Computed values

HfO2: polar orthorhombic HfO2 with 1 F, 1 Si and 1 H added, and 1 Hf removed, in charge state +2, structure 1f2b7e was studied in PBEsol, where its energy from the start equals -0.93 eV.

Si: silicon with 1 C, 1 P and 1 H added, and 1 Si removed, in charge state +2, structure 597d4f was studied in PBEsol, where its energy from the start equals 0.02 eV.